crystal & symmetry & functional & remark & formation energy per atom [eV per atom] \\
\hline
titanium carbide Ti₃C₂ & R3̄m & hybrid DFT (HSE06) & doubtful: it includes the strain energy of another functional's geometry & -0.9 \\
BiCu₃S₂Te₂ & Cmm2 & DFT (r2SCAN) & - & 0.0 \\
Ca2HfOS3 & Immm & hybrid DFT (HSE06) & - & -2.3 \\
magnesium zinc cadmium oxide MgZnCd₅O₇ & Cm & DFT (r2SCAN) & - & -1.5 \\
GeBiTe3 & R-3 & SCAN+rVV10 & - & -0.1 \\
Ag2Cu2Sn & I4mm & DFT-PBEsol & doubtful: it relaxed to a cell whose proportions differ from the given one's by over 8% & 0.1 \\
intermetallic Sc₃TiRh₂ & P4mm & MS-B86bl & - & -0.6 \\
intermetallic Zr₄PdAg₃ & P4/mmm & MS2 & doubtful: it includes the strain energy of another functional's geometry & -0.2 \\
RuAu3 & Pm-3m & DFT-PBEsol & - & 0.4 \\
intermetallic Zr₂AgCu & P4/mmm & hybrid DFT (HSE06) & - & 0.0 \\
cubic calcium zirconium hexafluoride & - & DFT (LDA) & - & -4.1 \\
Ga₆PSb₅ & Pmm2 & DFT-PBEsol & - & -0.1 \\
As₂Ga₃In₂N₃ & R3m & MACE-MPA-0 (machine-learned potential) & - & 0.0 \\
sodium cadmium fluoride Na₂CdF₆ & Fm3̄m & WC & - & -1.7 \\
cadmium manganese phosphide CdMnP & P4/nmm & MACE-MPA-0 (machine-learned potential) & doubtful: it relaxed to a cell whose proportions differ from the given one's by over 8% & -0.2 \\
scandium copper sulfide ScCuS₂ & P4̄2₁m & DFT (r2SCAN) & - & -1.5 \\